crystal  symmetry  functional  result
Co2 Rh1 Si2  P4/mbm  r²SCAN  ⟨μ_spin(Co)⟩ including induced moments 0.63 μB
Ge1 O4 V1  I-4  r2SCAN+U  ⟨μ_spin(V)⟩ including induced moments 1 μB
Cr1 Ge1 Se3  P21/m  r²SCAN  ⟨μ_spin(Cr)⟩ including induced moments 2.84 μB
potassium hexafluororuthenate(V)  R-3m  r²SCAN  ⟨μ_spin(Ru)⟩ including induced moments 3 μB
Li2 O8 P2 W1  P21/c  r2SCAN+U  ⟨μ_spin(W)⟩ including induced moments 2 μB
Br4 Fe1 Pd1  I-4  r2SCAN+U+rVV10  ⟨μ_spin(Fe)⟩ including induced moments 4 μB
iron thioaluminate  I-42m  r²SCAN  ⟨μ_spin(Fe)⟩ including induced moments 4 μB
K2NiF4-type Pr2NiO4  -  r²SCAN  ⟨μ_spin(Ni)⟩ including induced moments 1.8 μB
Mn2Al5  C2/m  r²SCAN  ⟨μ_spin(Mn)⟩ including induced moments 2.77 μB
Ge2 Mn1 O6  P42/mnm  r2SCAN+U  ⟨μ_spin(Mn)⟩ including induced moments 3 μB
Fe2 Li2 Mo3 O12  Pbcn  r2SCAN+U  ⟨μ_spin(Fe)⟩ including induced moments 4 μB
Eu1 O8 Sr2 V2  R-3m  r2SCAN+U  ⟨μ_spin(Eu)⟩ including induced moments 6.99 μB